First-principles data

Q: What does the study of doping limits (r2SCAN, against HSE06's band edges) give for MgMoN2 (P63/mmc)?
A: The n-type doping limit below the CBM is -0.33 eV, the Fermi-level limit for hole doping, measured upward from the top of the valence band is -1.79 eV and the doping limit (lesser of n-type and p-type) is -1.79 eV.

Task: estimate the the study of doping limits (r2SCAN, against HSE06's band edges) result for Ca2HfO4 (Pbam).
Answer: n-type doping limit below the CBM 0.253 eV and Fermi-level limit for hole doping, measured upward from the top of the valence band 1.47 eV

Q: What does the study of doping limits (r2SCAN, against HSE06's band edges) give for Sr2BeN2 (I4/mmm)?
A: The n-type doping limit below the CBM is -0.83 eV, the Fermi-level limit for hole doping, measured upward from the top of the valence band is -0.13 eV and the higher of the two doping limits, each measured into the gap from its band edge is -0.13 eV.

Q: What does the study of doping limits (r2SCAN, against HSE06's band edges) give for Sr2Mg(BO3)2 (C2/m)?
A: The n-type doping limit below the CBM is 1.49 eV and the Fermi-level limit for hole doping, measured upward from the top of the valence band is 0.55 eV.

Q: What does the study of doping limits (r2SCAN, against HSE06's band edges) give for In2O(PO4) (P-1)?
A: The n-type doping limit below the CBM is -0.09 eV and the Fermi-level limit for hole doping, measured upward from the top of the valence band is 1.09 eV.

Q: What does the study of doping limits (r2SCAN+rVV10, against HSE06's band edges) give for Cu2CdIn2Se5 (Cm)?
A: The n-type doping limit below the CBM is -0.13 eV and the Fermi-level limit for hole doping, measured upward from the top of the valence band is 0.04 eV.

Task: estimate the the study of doping limits (r2SCAN, against HSE06's band edges) result for CuAlTeS (Cc).
Answer: n-type doping limit below the CBM 1.35 eV and Fermi-level limit for hole doping, measured upward from the top of the valence band -0.05 eV

Q: What does the study of doping limits (r2SCAN, against HSE06's band edges) give for Cd2Ti3O8 (P63mc)?
A: The n-type doping limit below the CBM is 0.45 eV and the Fermi-level limit for hole doping, measured upward from the top of the valence band is 2.08 eV.

Q: What does the study of doping limits (r2SCAN, against HSE06's band edges) give for Ca6ZrO8 (Fm-3m)?
A: The n-type doping limit below the CBM is 0.28 eV and the Fermi-level limit for hole doping, measured upward from the top of the valence band is 2.08 eV.

Q: What does the study of doping limits (r2SCAN+rVV10, against HSE06's band edges) give for CdGaON (Pca21)?
A: The n-type doping limit below the CBM is -1.14 eV and the Fermi-level limit for hole doping, measured upward from the top of the valence band is 1.69 eV.

Task: estimate the the study of doping limits (r2SCAN, against HSE06's band edges) result for ordered InAs0.5P0.5 (P-4m2).
Answer: n-type doping limit below the CBM -1.15 eV and Fermi-level limit for hole doping, measured upward from the top of the valence band -0.50 eV

Q: What does the study of doping limits (r2SCAN, against HSE06's band edges) give for AlSiCN (P3m1)?
A: The n-type doping limit below the CBM is 0.73 eV, the Fermi-level limit for hole doping, measured upward from the top of the valence band is 0.70 eV and the higher of the two doping limits, each measured into the gap from its band edge is 0.73 eV.

Q: What does the study of doping limits (r2SCAN+rVV10, against HSE06's band edges) give for Ba2Sr5B4S13 (C2/c)?
A: The n-type doping limit below the CBM is 0.699 eV and the Fermi-level limit for hole doping, measured upward from the top of the valence band is 0.06 eV.

Q: What does the study of doping limits (r2SCAN+rVV10, against HSE06's band edges) give for Mg2CdTe3 (Cc)?
A: The n-type doping limit below the CBM is 0.20 eV, the Fermi-level limit for hole doping, measured upward from the top of the valence band is 0.20 eV and the doping limit (lesser of n-type and p-type) is 0.20 eV.

Task: estimate the the study of doping limits (r2SCAN+rVV10, against HSE06's band edges) result for CaGa2S4 (Cccm).
Answer: n-type doping limit below the CBM 0.93 eV and Fermi-level limit for hole doping, measured upward from the top of the valence band 0.58 eV

Q: What does the study of doping limits (r2SCAN, against HSE06's band edges) give for LaV3O9 (P21/m)?
A: The n-type doping limit below the CBM is 0.38 eV.

Q: What does the study of doping limits (r2SCAN, against HSE06's band edges) give for Zr2FeNiSb2 (R3m)?
A: The n-type doping limit below the CBM is 0.088 eV and the Fermi-level limit for hole doping, measured upward from the top of the valence band is 0.67 eV.

Q: What does the study of doping limits (r2SCAN, against HSE06's band edges) give for Nd3NS3 (Pnma)?
A: The n-type doping limit below the CBM is -0.973 eV and the Fermi-level limit for hole doping, measured upward from the top of the valence band is 1.27 eV.

Task: estimate the the study of doping limits (r2SCAN, against HSE06's band edges) result for Ga27As26N (P1).
Answer: n-type doping limit below the CBM 0.009 eV and Fermi-level limit for hole doping, measured upward from the top of the valence band -0.55 eV

Q: What does the study of doping limits (r2SCAN+rVV10, against HSE06's band edges) give for CdIn4Sb4Se (R3m)?
A: The n-type doping limit below the CBM is -0.362 eV and the Fermi-level limit for hole doping, measured upward from the top of the valence band is -0.18 eV.

Task: estimate the the study of doping limits (r2SCAN, against HSE06's band edges) result for wurtzite GaN.
Answer: n-type doping limit below the CBM -1.20 eV, Fermi-level limit for hole doping, measured upward from the top of the valence band 0.14 eV and doping limit (lesser of n-type and p-type) -1.20 eV

Task: estimate the the study of doping limits (r2SCAN, against HSE06's band edges) result for MgBeTe2 (I-42d).
Answer: n-type doping limit below the CBM 0.62 eV and Fermi-level limit for hole doping, measured upward from the top of the valence band -0.29 eV

Q: What does the study of doping limits (r2SCAN, against HSE06's band edges) give for TiO2-II (Pbcn)?
A: The n-type doping limit below the CBM is -0.19 eV and the Fermi-level limit for hole doping, measured upward from the top of the valence band is 1.58 eV.

Q: What does the study of doping limits (r2SCAN, against HSE06's band edges) give for SrAl2O4 (Pnma)?
A: The n-type doping limit below the CBM is 1.98 eV and the Fermi-level limit for hole doping, measured upward from the top of the valence band is 1.40 eV.

Task: estimate the the study of doping limits (r2SCAN+rVV10, against HSE06's band edges) result for tetradymite-type Sb2Te2Se (R-3m).
Answer: n-type doping limit below the CBM 0.03 eV and Fermi-level limit for hole doping, measured upward from the top of the valence band -0.55 eV

Task: estimate the the study of doping limits (r2SCAN, against HSE06's band edges) result for Na2Zn2S3 (P21/c).
Answer: n-type doping limit below the CBM 0.96 eV

Q: What does the study of doping limits (r2SCAN+rVV10, against HSE06's band edges) give for Al2SnTe (I-42d)?
A: The n-type doping limit below the CBM is 0.40 eV and the Fermi-level limit for hole doping, measured upward from the top of the valence band is 0.27 eV.

Task: estimate the the study of doping limits (r2SCAN, against HSE06's band edges) result for AgZnGaTe3 (Cm).
Answer: n-type doping limit below the CBM 0.33 eV, Fermi-level limit for hole doping, measured upward from the top of the valence band -0.21 eV and doping limit (lesser of n-type and p-type) -0.21 eV

Q: What does the study of doping limits (r2SCAN, against HSE06's band edges) give for La3Cu3Sb4 (I-43d)?
A: The n-type doping limit below the CBM is 0.06 eV and the Fermi-level limit for hole doping, measured upward from the top of the valence band is -0.56 eV.

Q: What does the study of doping limits (r2SCAN, against HSE06's band edges) give for MgInBr3 (Pnma)?
A: The n-type doping limit below the CBM is 0.89 eV.

Q: What does the study of doping limits (r2SCAN+rVV10, against HSE06's band edges) give for RbCd(NO2)3 (R3)?
A: The n-type doping limit below the CBM is 1.64 eV.

Q: What does the study of doping limits (r2SCAN+rVV10, against HSE06's band edges) give for BiCuTe2 (Pnma)?
A: The n-type doping limit below the CBM is 0.25 eV and the Fermi-level limit for hole doping, measured upward from the top of the valence band is -0.19 eV.